First-principles data

Q: What does r2SCAN-D4/SMD//B3LYP-D4 give for the oxidation of GeH(GeH₃)(SiH₃)–SiH₃ (SiGe model cluster) at the Ge–Si bond by CH3COOOH(aq) (+3 explicit H2O, 1 M etchant, 1-step oxidation) (remark: this method missed its lab check)?
A: The ΔG(separated reactants → reactant complex) at 25 °C is 22.3 kJ/mol, the Gibbs energy of the transition state relative to the separated reactants (Ge-O forms, Si-O forms, Ge-Si breaks, O-O breaks and H transfer, 25 °C) is 70.5 kJ/mol and the relative Gibbs energy of the post-reaction complex (25 °C, separated reactants as zero) is -381.0 kJ/mol.

Q: What does PBEsol on HSE06 geometries give for interstitial N in InGaZnO4 [P2/m] (Ga and Zn ordered in rows, charge +2, spin 1/2, about Cs symmetry, nucleus: In with 6 O at 2.10 to 2.39 Å, 3.07 Å from the atom with the most spin, mean of 2 alike) (remark: the sign means little, as η is near 1)?
A: The ¹¹⁵In nuclear quadrupole coupling constant is 186 MHz.

Task: estimate the r2SCAN ΔSCF on r2SCAN+rVV10 geometries result for a C atom (bonded to 2 C and F; one of 2 alike) of intact adsorbed hexafluorobutadiene on pristine (010) facet of Pnma NiSi (smallest lattice constant b) (surface coverage 0.89 nm⁻²) (remark: its lab check passed, but had no case like this; the thin slab distorts; the surface is metastable, as it has a lower form; at best metastable, as a reacted form is lower).
Answer: carbon 1s electron binding energy below the Fermi level after calibration against a single experimental peak 286.50 eV

Q: What does RPBE//r2SCAN+rVV10 give for the reaction BCl3(g) + H* → BCl2* + HCl(g) (exchange with a surface group; the two bonds swap partners) at a surface Ge atom next to Ge on H/Si(001)-(2×1) (2.36 nm² simulation cell) (remark: not checked against measurements)?
A: The reactant adsorption energy (negative if bound) is 0.20 eV, the reaction energy from separated reactants to separated products is 0.77 eV, the energy change from separated reactants to products still adsorbed on the surface is 1.09 eV and the energy required to desorb the gaseous product is -0.32 eV.

Q: What does RPBE at r2SCAN's lattice give for interstitial C in beta-Si3N4 [P63/m] (charge +3, Cs symmetry, local vibrational mode: the 2nd highest of 3)?
A: The ν_harm is 1191 cm-1.

Q: What does r2SCAN+rVV10 give for a Si dangling bond (backed by three C) near the interface of nitrided SiO2 on the polar faces of 4H-SiC (0.7 Å into the 4H-SiC from interface 1, the Si face, (0001), of 4H-SiC against nitrided SiO2, total charge 0, reaction: Si• + H2O → Si-OH + H) (remark: one path at one site in one model; the bonds that change differ from those named; not checked against measurements)?
A: The energy of the initial state with respect to the neutral dangling bond plus free H₂O is -0.43 eV, the ETS − E(DB⁰) − E(H₂O, gas) is 0.35 eV and the EFS relative to neutral DB + H₂O(g) is -0.44 eV.

Task: estimate the HSE06 (partly with r2SCAN force constants) + T-matrix and Boltzmann transport result for C_O in c-diindium trioxide (charge state -1, 1 unpaired electron, free-carrier scattering neglected, defect concentration 1 × 10²⁰ cm⁻³) (remark: the same calculation in r2SCAN missed its lab check on dopants that give free carriers; the defect's scattering is probably a little low; leaves out scattering by the defect's spin or reorientation; the change in the bonds probably reaches beyond the atoms calculated).
Answer: κ_lat at 300 K with the defect modeled as a pure force-constant perturbation 11.5 W/m·K

Task: estimate the DFT-PBEsol result for the Sn_Ti-V_Ti associate in titanium(III) nitride (in the lowest-lying minimum on its diffusion path) (remark: a rival form or path lies close; not checked against measurements).
Answer: relaxation volume ΔV_rel 3.6 Å³

Q: What does ωB97M-V/C-PCM//B3LYP-D4 give for HCl-mediated In–O bond scission in the In₂O₃ model cluster In(OH)₂(H₂O)-OIn(OH)₂(H₂O) in water (via initial addition of the incoming ligand to the metal, 1 M etchant as a preformed complex, 3 added explicit waters) (remark: this method missed its lab check; the change with temperature is unreliable; the metal has fewer neighbors than in many solids, so may react far more easily than its film; the metal may hold too few waters; ωB97M-V's barriers on metals are below measured ones; forms with a further bridge, which can be much lower, were left out)?
A: The log10 k (Eyring, per bond, k in s⁻¹, 80 °C, 1 M preassociated etchant) is 7.1.

Task: estimate the a mean-field microkinetic model on RPBE//rev-vdW-DF2 (worse than guessing on published processes) result for thermal ALD of Ir on Ir(111) using IrCl(CO)₃ and (CH₃)₂NNH₂ (doses: 10 Pa for 2 s then 100 Pa for 10 s, with 5 s purges) (remark: this model missed its lab check; the model has no sink for the precursor's carbon, so any that stays limits growth; no growth of Ir; that may be false, as this functional puts deposition too far uphill).
Answer: net Ir GPC at 100 °C 0.00 atoms/nm²

Task: estimate the optB88-vdW//rev-vdW-DF2 result for atomic H adsorbed on Si-terminated hexagonal MoSi2(10-11) (remark: the same calculation in rev-vdW-DF2 missed its lab check).
Answer: formation energy w.r.t. H₂ gas -0.43 eV

Task: estimate the rev-vdW-DF2 result for the bond-breaking step CH₄* → CH₃* + hydrogen adatom on ruthenium (0001) with a preadsorbed CH density of 13.8 nm⁻² (periodic surface cell of 1.02 square nanometres).
Answer: C-H bond length in the transition state (breaking bond) 1.55 angstrom, absolute value of the transition-state imaginary frequency, frozen slab 930 cm-1, net Bader charge of the adsorbate at the transition state -0.11 e and zero-point energy correction to the forward activation energy -0.11 eV

Task: estimate the RPBE//rev-vdW-DF2 result for Ta(CH₃)₂Cl_ads → Ta(CH₃)₂_ads + Cl_ads on aluminum-terminated Al₃Ta(110).
Answer: Ea from the adsorbed reactant 0.41 eV

Task: estimate the scalar-relativistic r2SCAN result for the isolated neutral Ca–Ga diatomic system (most stable electronic state found).
Answer: E(next) − E(lowest) for the electron configurations found at R = 0.25 Å 0.79 eV, E(next) − E(lowest) for the electron configurations found at R = 0.45 Å 0.02 eV, E(next) − E(lowest) for the electron configurations found at R = 0.5 Å 0.34 eV, E(next) − E(lowest) for the electron configurations found at R = 0.6 Å 0.97 eV, E(next) − E(lowest) for the electron configurations found at R = 0.7 Å 0.39 eV and E(next) − E(lowest) for the electron configurations found at R = 0.8 Å 0.45 eV

Q: What does transition-state theory on rev-vdW-DF2//r2SCAN+rVV10 (no better than guessing on published processes) give for the initial uptake of MoCl5 after the inhibitor thiophene (100 Pa; a layer with a one-molecule gap in each cell wherever it stays) on bare W(110) vs. amorphous Si₃N₄, NH₂ and NH densities 4.3 and 4.3 nm⁻² (at 10 Pa precursor) (remark: this method missed its lab check on sticking probabilities; first steps on ideal surfaces, not a film's selectivity; one patch of a glass that a learned potential made; the limits are for a further step that takes 1 s or no time; the slab has a lower form; this approach missed its lab check on selectivity; uptake on Si3N4 may be too high; uptake on W(110) may be too high)?
A: The lower bound on log10 of the ratio of uptake rates, W(110) to Si₃N₄, at 550 °C is 0.4 and the upper limit of log10(R_W(110)/R_Si₃N₄) for uptake at 550 °C is 1.4.

Task: estimate the PBEsol on r2SCAN+rVV10 geometries result for a freestanding Hf₀.₅Zr₀.₅O₂ membrane with (111) faces and 5 cation layers, derived from the centrosymmetric Pbcn polymorph (4.9 x 5.7 x 5.2 Å reference cell for hkl, interleaved Hf and Zr planes, top and bottom surfaces each with 4 H₂O adsorbed per 48 Å² cell) (remark: not checked against measurements; some molecules are loosely bound and turn easily; sensitive to the arrangement of H).
Answer: magnitude of the vacuum-level offset between the two faces 0.74 eV